Calculated properties

Ti8C3N2 (C2/m) by DFT-PBEsol → density of electronic states g(E) within roughly 0.4 eV on either side of the Fermi level 0.464 states/eV per atom, Voigt–Reuss–Hill shear modulus 119.0 GPa, Hill-averaged Young's modulus 293.6 GPa, Poisson's ratio (Voigt–Reuss–Hill average) 0.233, aggregate compressional wave velocity V_P 8.399 km s⁻¹, shear sound speed (polycrystalline) 4.953 km s⁻¹
Ba3Sr3AgZn2 (P31m), neutral B interstitial, 27-atom cell by DFT-HSE06 → density of electronic states g(E) within roughly 0.4 eV on either side of the Fermi level 0.906 states/eV per atom
TaMoS4 (Pmma) by HSE06+D3(BJ) → density of electronic states g(E) within roughly 0.4 eV on either side of the Fermi level 0.292 states/eV per atom
ZrNiAl (P-62m), gold at the nickel position (Au_{Ni}) (6-fold site), doped with 11.1% gold by SCAN → density of electronic states g(E) within roughly 0.4 eV on either side of the Fermi level 0.509 states/eV per atom
NbAu2 (I4/mmm), hafnium at the niobium position (Hf_{Nb}), substituted fraction x = 1/9 by DFT-HSE06 → density of electronic states g(E) within roughly 0.4 eV on either side of the Fermi level 0.505 states/eV per atom
WCo2Al (P4/mmm), chromium at the tungsten position (Cr_{W}), substituted fraction x = 1/8 by DFT-r2SCAN → density of electronic states g(E) within roughly 0.4 eV on either side of the Fermi level 0.515 states/eV per atom
MgZr3Ti2 (P4/mmm), neutral magnesium vacancy defect (Vac_{Mg}), calculated in a cell of 24 atoms by r2SCAN+SOC → density of electronic states g(E) within roughly 0.4 eV on either side of the Fermi level 1.126 states/eV per atom
Ge5Sb3 (Pm-3m) by MN15-L (remark: doubtful) → density of electronic states g(E) within roughly 0.4 eV on either side of the Fermi level 0.472 states/eV per atom
MgScNi (P31m), copper at the nickel position (Cu_{Ni}) (9-fold site), substituted fraction x = 1/9 by DFT-PBEsol → density of electronic states g(E) within roughly 0.4 eV on either side of the Fermi level 0.847 states/eV per atom
La2Cu3GaGe4 (P-4m2) by DFT-r2SCAN → density of electronic states g(E) within roughly 0.4 eV on either side of the Fermi level 0.250 states/eV per atom
Pt3Si (C2/m), iron at the platinum position (Fe_{Pt}) (site 1 of 3), doped with 16.7% iron by PBEsol+SOC → density of electronic states g(E) within roughly 0.4 eV on either side of the Fermi level 0.587 states/eV per atom, net magnetic moment of the simulation cell (spin only) 2.132 μB, largest single-site spin moment (m_max) 2.061 μB, max. abs. orbital moment on a single atom 0.018 μB
BaPt4Pd8 (C2/m), neutral antisite palladium on the platinum sublattice (Pd_{Pt}), calculated in a cell of 26 atoms by DFT-HSE06 → density of electronic states g(E) within roughly 0.4 eV on either side of the Fermi level 0.802 states/eV per atom
CaPdCuZn (R3m), lanthanum at the calcium position (La_{Ca}), substituted fraction x = 1/8 by r2SCAN+SOC → density of electronic states g(E) within roughly 0.4 eV on either side of the Fermi level 0.402 states/eV per atom
Y3Mn2Ge7 (P2/m), neutral germanium vacancy defect (Vac_{Ge}) (site 3 of 4), calculated in a cell of 24 atoms by DFT-PBEsol → density of electronic states g(E) within roughly 0.4 eV on either side of the Fermi level 0.642 states/eV per atom, spin polarization near the Fermi level -5.70 %, net magnetic moment of the simulation cell (spin only) 2.142 μB, largest single-site spin moment (m_max) 1.587 μB
La4Cu3S4O4 (Fmm2), neutral native lanthanum interstitial (La_{i}), calculated in a cell of 30 atoms by DFT-r2SCAN → density of electronic states g(E) within roughly 0.4 eV on either side of the Fermi level 0.122 states/eV per atom
TaWMoSe6 (Cm), neutral antisite molybdenum on the selenium sublattice (Mo_{Se}) (site 3 of 6), calculated in a cell of 27 atoms by rVV10 → density of electronic states g(E) within roughly 0.4 eV on either side of the Fermi level 0.340 states/eV per atom
D019 Fe3Ga (P63/mmc) by DFT-PBEsol → density of electronic states g(E) within roughly 0.4 eV on either side of the Fermi level 0.828 states/eV per atom, spin polarization near the Fermi level -1.32 %, largest single-site spin moment (m_max) 2.166 μB [measured: Fe3Ga (Fm-3m): ordered moment 1.5 μB (for Fe, 298 K, site A)]
RuIr (P-6m2) by HSE12s → density of electronic states g(E) within roughly 0.4 eV on either side of the Fermi level 0.706 states/eV per atom
HfTi7N4 (Imm2), neutral nitrogen vacancy defect (Vac_{N}) (site 2 of 3), calculated in a cell of 36 atoms by HISS → density of electronic states g(E) within roughly 0.4 eV on either side of the Fermi level 0.373 states/eV per atom
TaCo (Cmcm) by DFT-HSE06 → density of electronic states g(E) within roughly 0.4 eV on either side of the Fermi level 0.646 states/eV per atom
TiNb2WAl12 (Cmm2), neutral hydrogen in an interstitial position (H_{i}), calculated in a cell of 48 atoms by DFT-HSE06 → density of electronic states g(E) within roughly 0.4 eV on either side of the Fermi level 0.126 states/eV per atom
Mn8Co (I4/mmm) by DFT-HSE06 (remark: not the ground state; doubtful) → density of electronic states g(E) within roughly 0.4 eV on either side of the Fermi level 0.778 states/eV per atom
Hf3Zr5N8 (R-3m), bismuth at the zirconium position (Bi_{Zr}) (site 3 of 3), substituted fraction x = 1/10 by r2SCAN+SOC → density of electronic states g(E) within roughly 0.4 eV on either side of the Fermi level 0.324 states/eV per atom
SrPd3P (C2/m), cadmium at the palladium position (Cd_{Pd}) (12-fold site), substituted fraction x = 1/18 by WC → density of electronic states g(E) within roughly 0.4 eV on either side of the Fermi level 0.396 states/eV per atom